According to r²SCAN, Mn in dilute solid solution in ZrSn$_{2}$ in Fddd (remark: it replaces Sn; with a chemical potential of -0.11 eV for the replaced atom) has a dissolution energy from the elemental solute of 0.81 eV.
At the DD-RSH-CAM level, O vacancy in InSbO4 in P21/c (site 4e at 0.17 0.17 0.37) (remark: further charges may be stable) shows a (0/+2) charge transition level above the VBM of 3.06 eV and a (0/+2) charge transition level below the CBM of 0.96 eV.
According to HSE06, a pair made of In-site W and O-site C in c-In$_{2}$O$_{3}$ (remark: a level of C_O–W_In may be missing) has a pair binding energy (energy released on pairing) for n-type limit, E$_{F}$ = E$_{c}$ of 2.67 eV and a pair binding energy (energy released on pairing) for neutral defects of 2.67 eV.
At the r2SCAN with HSE06 band edges level, Zn-site Li in monoclinic ZnSiO$_{3}$ pyroxene (at (0, 0.77, 0.25) on a 4e lattice site) (remark: further charges may be stable) shows a 0–0 transition energy for electron capture starting from charge state 0 of 4.00 eV, an E$_{rel}$ (e⁻ capture at q = 0) of 1.46 eV, an avg. phonon energy (e⁻ capture at q = 0) of 74 meV, a lower-bound estimate of the Huang–Rhys parameter S for electron trapping in charge state 0 of 19.7, a classical barrier for nonradiative electron capture in the 0 charge state of 1.09 eV and an emission maximum assuming radiative electron capture by a center of charge 0 of 2.53 eV.
At the r2SCAN+U level, Ca$_{2}$MnO$_{4}$(100) in I4/mmm (Ca$_{2}$MnO$_{4}$ termination above Ca$_{2}$MnO$_{4}$, from the bulk band edges) shows an E$_{vac}$ − E$_{VBM}$ of 5.24 eV.
At the HSE06 level, LiAlCl$_{4}$(010) in P2$_{1}$/c (Li termination above Cl, from the bulk band edges) shows an E$_{vac}$ − E$_{VBM}$ of 8.94 eV.
According to r²SCAN, V$_{8}$GaC$_{4}$(001) in C2/m (a half-occupied layer of Ga termination above V) has an outward relaxation of surface Ga atoms relative to the slab center of -0.30 Å.
At the r2SCAN with HSE06 band edges level, Be-site Li in wurtzite-derived BeSiN$_{2}$ (remark: further charges may be stable) shows a 0–0 transition energy for electron capture starting from charge state 0 of 5.24 eV, an E$_{rel}$ (e⁻ capture at q = 0) of 0.83 eV, an avg. phonon energy (e⁻ capture at q = 0) of 97 meV, a lower-bound estimate of the Huang–Rhys parameter S for electron trapping in charge state 0 of 8.5, a classical barrier for nonradiative electron capture in the 0 charge state of 5.85 eV and an emission maximum assuming radiative electron capture by a center of charge 0 of 4.41 eV.